Calculated properties

Within r²SCAN, Zr5AlSb3 in P63/mcm is found to have a principal component of the electric field gradient at the aluminum site of 0.86 ×10²¹ V/m², an asymmetry parameter of the electric field gradient at Al of 0.00, an absolute value of the nuclear quadrupole coupling constant of aluminum of 3.04 MHz, a highest Al NQR frequency of 0.911 MHz, a principal component of the electric field gradient at the antimony site of -6.42 ×10²¹ V/m² and an asymmetry parameter of the electric field gradient at Sb of 0.37.